[PBE] 211 MAX phase Nb₂AlC, (101̄0) facet, 5.4 Å film (remark: doubtful): density of states within about 0.2 eV of the Fermi level = 0.562 states/eV per atom
[LDA] HfSnS₃Se (Cm), isolated sheet, 2 layers: density of states within about 0.2 eV of the Fermi level = 0.145 states/eV per atom
[PBEsol] CoNi₂Si₆ (Immm), (001) facet, 11.3 Å film: density of states within about 0.2 eV of the Fermi level = 0.213 states/eV per atom
[PBE] W3Ge2Si4 (C2/m), (100) surface, 5.9 Å film: density of states within about 0.2 eV of the Fermi level = 0.430 states/eV per atom
[PBEsol] D019 Mg₃Sn, (0001) facet, 7.8 Å film (remark: doubtful): density of states within about 0.2 eV of the Fermi level = 0.591 states/eV per atom
[rSCAN] SnCuS₂ (P4mm), isolated sheet, 1 layer (remark: doubtful): density of states within about 0.2 eV of the Fermi level = 0.256 states/eV per atom
[PBEsol] Pt₂Pd₃ (Immm), (010) facet, 7.9 Å film: density of states within about 0.2 eV of the Fermi level = 1.933 states/eV per atom
[PBE] NaCl-type HfC, (001) facet, 4.6 Å film: density of states within about 0.2 eV of the Fermi level = 0.129 states/eV per atom
[PBE] TiSi (Cmmm): density of states within about 0.2 eV of the Fermi level = 0.570 states/eV per atom
[PBEsol] η2-AlCu, (100) facet, 15.7 Å film: density of states within about 0.2 eV of the Fermi level = 0.242 states/eV per atom
[rSCAN] Pd, (111) facet, 17.9 Å film: density of states within about 0.2 eV of the Fermi level = 2.003 states/eV per atom
[r2SCAN] WMoTe4 (Pmn21), sheet, 3 layers: density of states within about 0.2 eV of the Fermi level = 0.199 states/eV per atom